1. m-HfO2(-111) with surface chlorine in both bridging (6.9 nm⁻²) and terminal (2.3 nm⁻²) positions, MoCl5 adsorbed, 1.31 nm² cell: r2SCAN+rVV10 (remark: includes the strain of a crowded layer) shortest Mo–Cl distance between the molecule and the surface (Mo in the molecule, Cl in the surface) 2.79 Å, maximum adsorption-induced Mo–Cl bond stretching in the molecule 3 %, net Bader charge of the adsorbed molecule -0.07 e
2. 2×1-reconstructed Si(100) with both atoms of each dimer terminated by one Cl apiece, MoO2Cl2 adsorbed, 1.18 nm² cell: r2SCAN+rVV10 shortest Mo–Cl distance between the molecule and the surface (Mo in the molecule, Cl in the surface) 3.65 Å